Ca3ScNSb2 (Immm)
functional: DFT-PBEsol
atomic volume: 24 Å3/atom

BaMnSb (P4/nmm)
functional: DFT (LDA)
remark: not the ground state
atomic volume: 27 Å3/atom

Mn2Co3Ni5 (P4/mmm)
functional: MACE-MPA-0 (machine-learned potential)
atomic volume: 11 Å3/atom

Ir5 Mn1 (Cmmm)
functional: DFT-PBEsol
atomic volume: 14 Å3/atom